Formula & Space group & Method & Result \\
\hline
Pb$_2$CaI$_6$ & P3m1 & rev-vdW-DF2 & calculated density 5.342 g/cm³; mean distance to the closest neighbouring atom 3.212 Å; a-axis length 4.536 Å; unit-cell edge length c 21.21 Å; average nearest-neighbor distance at the 6-coordinate Ca site 3.146 Å \\
Li$_2$Co$_3$B$_2$ & Pbam & DFT (PBE) & magnetic moment 0.00 μ_B/atom \\